Simulation summary

## HoMo6Se8 (R-3)
r2SCAN results
reflectance at a wavelength of 450 nm: 43 %
reflectance at a wavelength of 550 nm: 44 %
reflectance at a wavelength of 633 nm: 45 %
reflectance at a wavelength of 650 nm: 44 %

## tetragonal Bi2Pd2Ba (No. 139)
r2SCAN+rVV10 results
reflectance at a wavelength of 450 nm: 40 %
reflectance at a wavelength of 550 nm: 52 %
reflectance at a wavelength of 633 nm: 51 %
reflectance at a wavelength of 650 nm: 52 %

## orthorhombic PtRu5Ta6 (No. 71)
r2SCAN results
reflectance at a wavelength of 450 nm: 57 %
reflectance at a wavelength of 550 nm: 54 %
reflectance at a wavelength of 633 nm: 52 %
reflectance at a wavelength of 650 nm: 52 %

## trigonal PdCaAsO6 (No. 149)
r2SCAN results
reflectance at a wavelength of 450 nm: 23 %
reflectance at a wavelength of 550 nm: 17 %
reflectance at a wavelength of 633 nm: 14 %
reflectance at a wavelength of 650 nm: 13 %

## tetragonal AgMg4 (No. 139)
r2SCAN results
reflectance at a wavelength of 450 nm: 89 %
reflectance at a wavelength of 550 nm: 87 %
reflectance at a wavelength of 633 nm: 86 %
reflectance at a wavelength of 650 nm: 85 %

## Zr6Ru5Al7 (P63/mcm)
r2SCAN results
reflectance at a wavelength of 450 nm: 49 %
reflectance at a wavelength of 550 nm: 54 %
reflectance at a wavelength of 633 nm: 57 %
reflectance at a wavelength of 650 nm: 57 %

## tetragonal GaZrY (No. 139)
r2SCAN results
reflectance at a wavelength of 450 nm: 38 %
reflectance at a wavelength of 550 nm: 45 %
reflectance at a wavelength of 633 nm: 57 %
reflectance at a wavelength of 650 nm: 58 %

## orthorhombic AgSr (No. 62)
r2SCAN results
reflectance at a wavelength of 450 nm: 62 %
reflectance at a wavelength of 550 nm: 60 %
reflectance at a wavelength of 633 nm: 65 %
reflectance at a wavelength of 650 nm: 65 %